Simulation summary

Task: estimate the PET-OMat-S (machine-learned potential) result for a neutral Te vacancy (VTe) (site 2 of 3) in monoclinic Zn<sub>3</sub>Mg<sub>2</sub>S<sub>2</sub>Te<sub>3</sub> (Cm, #8) (30 atoms per supercell, pure elements as reference).
Answer: energy of formation 2.43 eV

Q: What does HSE06 give for substitutional Mo on the Zr site (MoZr) (8-fold site) in hexagonal Pt<sub>3</sub>Zr<sub>5</sub> (P6<sub>3</sub>/mcm, #193) (on 1 of 20 sublattice sites)?
A: The substitutional energy is 0.41 eV.

Task: estimate the PBEsol result for VNbO4 (P2/c).
Answer: bulk modulus 211 GPa

Task: estimate the r²SCAN+rVV10 result for a tetragonal CuTiZr(100) slab (P4/nmm, #129) (6.1 Å slab).
Answer: density of electronic states g(E) within roughly 0.2 eV on either side of the Fermi level 1.210 states/eV per atom

Q: What does PBEsol give for a tetragonal Zn<sub>2</sub>Ag<sub>2</sub>Ba(100) slab (I4/mmm, #139) (7.1 Å slab) (remark: doubtful)?
A: The density of electronic states g(E) within roughly 0.2 eV on either side of the Fermi level is 0.410 states/eV per atom.

Task: estimate the r²SCAN+D3(BJ)-ATM result for a monoclinic AgH<sub>3</sub>NBr(010) slab (P2<sub>1</sub>/m, #11) (11.8 Å slab).
Answer: E<sub>surf</sub> 0.20 J m-2

Task: estimate the r²SCAN+rVV10+SOC result for substitutional In on the Si site (InSi) (site 3 of 3) in monoclinic Ir<sub>3</sub>Y<sub>2</sub>Si<sub>5</sub> (C2/c, #15) (on 1 of 20 sublattice sites) (remark: doubtful: it includes the strain energy of another functional's geometry).
Answer: substitutional energy 1.71 eV

Task: estimate the HSE06 result for Cd substituting for Zn in ZrCo2Zn (P4/mmm) (1 in 8).
Answer: substitutional energy 0.90 eV

Q: What does r²SCAN give for the (100) surface of BeCd4Te5 (Imm2) (6.7 Å film)?
A: The E<sub>surf</sub> is 0.28 J m-2.

Q: What does PET-OMat-S (machine-learned potential) give for triclinic Sn<sub>6</sub>TeSe<sub>3</sub>S<sub>4</sub> (P1, #1)?
A: The bulk modulus is 21 GPa.

Task: estimate the r²SCAN result for Mn substituting for Fe (site 3 of 3) in Fe6CoPt (P4/mmm) (16.7% Mn).
Answer: density of electronic states g(E) within roughly 0.4 eV on either side of the Fermi level 0.541 states/eV per atom, near-E<sub>F</sub> spin polarization -53.22 %, net spin magnetic moment per cell 20.33 μ_B and maximum spin magnetic moment on a single atom 3.522 μ_B

Task: estimate the PET-MAD-S 1.6 (machine-learned potential) result for the (110) surface of Ag2Sn3Se8 (C2/m) (13.0 Å film).
Answer: E<sub>surf</sub> 0.06 J m-2

Task: estimate the PBEsol result for an orthorhombic Pd<sub>2</sub>V(100) slab (Immm, #71) (12.1 Å slab).
Answer: average nearest-neighbour interatomic distance 2.585 Å, film thickness measured between the outermost atomic centers 10.75 Å and minimum atomic pair distance r<sub>min</sub> 2.336 Å

Q: What does HSE06 give for a neutral Au vacancy (VAu) in orthorhombic AuSr<sub>2</sub>Ge<sub>3</sub> (Fmmm, #69) (24-site supercell)?
A: The density of electronic states g(E) within roughly 0.4 eV on either side of the Fermi level is 0.220 states/eV per atom.

Q: What does HSE06 give for the neutral Rb self-interstitial (Rb<sub>i</sub>) in hexagonal Ag<sub>2</sub>Rb<sub>2</sub>SeTe (P-6m2, #187) (24-site supercell)?
A: The calculated widest gap in the density of states around E<sub>F</sub> is 0.483 eV and the calculated energy gap between occupied and unoccupied states is 0.000 eV.

Task: estimate the PBEsol result for substitutional Co on the Ta site (Co<sub>Ta</sub>) in trirutile VTa<sub>2</sub>O<sub>6</sub> (on 1 of 8 sublattice sites) (remark: not the ground state).
Answer: substitutional energy 3.62 eV

Task: estimate the PET-OMat-S (machine-learned potential) result for a tetragonal Cu<sub>4</sub>As(101) slab (I4/m, #87) (9.3 Å slab).
Answer: E<sub>surf</sub> 1.13 J m-2

Task: estimate the PBEsol result for substitutional N on the O site (NO) in tetragonal SnLaO (P4/nmm, #129) (on 1 of 8 sublattice sites).
Answer: substitutional energy 3.95 eV

Task: estimate the BEEF-vdW result for a two-dimensional crystal of monoclinic Nb<sub>2</sub>PtTe<sub>6</sub> (C2/m, #12) (2L).
Answer: density of electronic states g(E) within roughly 0.2 eV on either side of the Fermi level 0.273 states/eV per atom

Q: What does MACE-MPA-0 (machine-learned potential) give for monoclinic Sn<sub>4</sub>Al<sub>2</sub>Cu<sub>3</sub>Ag<sub>6</sub> (C2/m, #12) (remark: doubtful: it includes the strain energy of another functional's geometry)?
A: The mixing enthalpy with respect to I4/mmm Ag<sub>2</sub>CuSn<sub>2</sub> and I4/mmm Ag<sub>2</sub>CuAl<sub>2</sub> is 41.67 meV/atom.

Q: What does r²SCAN give for a trigonal LuLiSTe(11-20) slab (P3m1, #156) (10.2 Å slab)?
A: The valence band maximum below the vacuum level is 5.26 eV.

Task: estimate the MACE-MPA-0 (machine-learned potential) result for tetragonal TlCs<sub>4</sub>Cl<sub>5</sub> (I4, #79).
Answer: E<sub>form</sub> -1.88 eV per atom

Task: estimate the r²SCAN result for Cd substituting for Zn in ZnReF6 (R-3) (1 in 4).
Answer: calculated widest gap in the density of states around E<sub>F</sub> 2.387 eV and calculated energy gap between occupied and unoccupied states 2.387 eV

Task: estimate the PBEsol result for Sn substituting for Cu in infinite-layer SrCuO2 (P4/mmm) (1 in 8).
Answer: density of electronic states g(E) within roughly 0.4 eV on either side of the Fermi level 0.131 states/eV per atom